Formula & Symmetry & Case & Method & Remark & Maximum zone-center phonon frequency (no LO-TO splitting) [1/cm] \\
\hline
CaPdAl6 & P4/mmm & - & PET-OMAD-S (machine-learned potential) & without LO-TO splitting & 398 \\
BaNiBi2 & Cmcm & - & PET-OMat-S (machine-learned potential) & without LO-TO splitting & 172 \\
ScGeNO2 & Imma & - & DFT-PBEsol & without LO-TO splitting & 747 \\
Au2CdSiS3Se & Cm & - & PET-OMat-S (machine-learned potential) & doubtful: it relaxed to a cell whose proportions differ from the given one's by over 8%; without LO-TO splitting & 483 \\
PdPtZnTe6 & P312 & - & MACE-MPA-0 (machine-learned potential) & without LO-TO splitting & 155 \\
Cd2Zn4Se3Te3 & P3m1 & - & Stillinger-Weber (force field) & without LO-TO splitting & 310 \\
C5H10N2O6 & P21 & at 4 GPa & CHGNet 0.3.0+D3(BJ) (machine-learned potential) & doubtful: it relaxed to a cell whose proportions differ from the given one's by over 8%; without LO-TO splitting & 3460 \\
Ca2IrO4 & I4/mmm & - & DFT (LDA) & without LO-TO splitting & 833 \\
LaHf & Pm-3m & - & PET-MAD-S 1.6 (machine-learned potential) & without LO-TO splitting & 102 \\
C12H16Cl4N2O6Pt & P-1 & at a pressure of 4 GPa & HSE06+D3(BJ) & without LO-TO splitting & 3721 \\
MoPtCo & Cmmm & - & SevenNet-l3i5 (machine-learned potential) & without LO-TO splitting & 217 \\
TiNi2Al & P4/mmm & - & HSEsol & without LO-TO splitting & 354 \\